cubic SRO (Pm-3m, no. 221), Sr 3d5/2 core level by hybrid DFT (HSE06) => E_B referred to the Fermi level 132.11 eV
Y₂IrPtSi₄ (Amm2, no. 38), Pt 4f core level, reference: platinum, in space group 225 by DFT (r2SCAN) => E_B referred to the Fermi level 72.80 eV, core-level shift 1.73 eV, initial-state component of the XPS chemical shift 0.93 eV, final-state part of the XPS binding energy shift 0.80 eV
BaIr₂B₂ (I4/mmm, no. 139), Ba 3d core level, reference: barium, in space group 229 by DFT (r2SCAN) => E_B referred to the Fermi level 779.76 eV, core-level shift -0.74 eV, initial-state component of the XPS chemical shift -1.23 eV, final-state part of the XPS binding energy shift 0.49 eV
monoclinic Fe₄Al₁₃, Al 2p core level, reference: aluminium, in space group 225 by DFT (r2SCAN) => E_B referred to the Fermi level 72.38 eV, core-level shift -0.32 eV, initial-state component of the XPS chemical shift -0.63 eV, final-state part of the XPS binding energy shift 0.31 eV
Fe5Si3 (P63/mcm), Fe 2p core level, reference: LaFePO, in space group 129 by DFT (r2SCAN) => E_B referred to the Fermi level 707.12 eV, core-level shift 0.32 eV, initial-state component of the XPS chemical shift 0.26 eV, final-state part of the XPS binding energy shift 0.06 eV
AlB2-type zirconium diboride, B 1s core level by hybrid DFT (HSE06) => E_B referred to the Fermi level 188.04 eV
VO₂ (vanadium dioxide) (Pmma, no. 51), O 1s core level, reference: IrO2, in space group 136 by DFT (r2SCAN) => E_B referred to the Fermi level 528.85 eV, core-level shift -1.15 eV, initial-state component of the XPS chemical shift -1.46 eV, final-state part of the XPS binding energy shift 0.32 eV
Ni₄GeSi₃ (P2₁/m, no. 11), Ge 3d core level, reference: germanium, in space group 227 by DFT (r2SCAN) => E_B referred to the Fermi level 29.06 eV, core-level shift -0.30 eV, initial-state component of the XPS chemical shift 0.05 eV, final-state part of the XPS binding energy shift -0.34 eV
WPt₂ (Immm, no. 71), W 4f core level, reference: tungsten, in space group 229 by DFT (r2SCAN) => E_B referred to the Fermi level 31.81 eV, core-level shift 0.41 eV, initial-state component of the XPS chemical shift 0.74 eV, final-state part of the XPS binding energy shift -0.33 eV
Sc₂RuIn (P4/mmm, no. 123), In 3d core level, reference: indium, in space group 139 by DFT (r2SCAN) => E_B referred to the Fermi level 443.61 eV, core-level shift -0.29 eV, initial-state component of the XPS chemical shift -0.24 eV, final-state part of the XPS binding energy shift -0.05 eV
YNiCu4 (P-6m2), Ni 2p core level, reference: NiAl, in space group 221 by DFT (r2SCAN) => E_B referred to the Fermi level 852.17 eV, core-level shift -0.63 eV, initial-state component of the XPS chemical shift -0.44 eV, final-state part of the XPS binding energy shift -0.19 eV
Nb5Si3 (P63/mcm), Si 2p3/2 core level by hybrid DFT (HSE06) => E_B referred to the Fermi level 98.71 eV